Co4 Ni1 Pd1 Y6 [I4/mmm, No. 139], -2.4% uniaxial deformation along [100]
functional: HISS
net moment: 0.20 μB per atom

S2 Te2 Ti1 W1 [P6̄m2, No. 187]
functional: DFT (LDA)
net moment: 0.00 μB per atom

Ag1 Al1 Cu2 O4 [I4̄2m, No. 121]
functional: PBEsol+SOC
net moment: 0.25 μB per atom

Co1 In2 Sn1 [P6₃/mmc, No. 194]
functional: BLYP
net moment: 0.15 μB per atom